First-principles data

(100)-oriented Si0.5Ge0.5 in the 2×1 dimer reconstruction with one chemisorbed H at every dimer atom, surface Ge atom (bonded to H and 2 Ge, and to Si of the adsorbate; 0.1 Å above the adsorbate-free surface's top heavy atom) beside reacted SiH2 (inserted into a surface Ge-Si bond), at a coverage of 0.82/nm² / r2SCAN+rVV10 (remark: one random arrangement of the alloy; other products may be lower) / internuclear distance of the germanium-hydrogen bond: 1.54 Å / shortest Ge-Ge bond distance: 2.43 Å / longest Ge–Ge bond: 2.44 Å / Ge–Si bond length to the adsorbate: 2.38 Å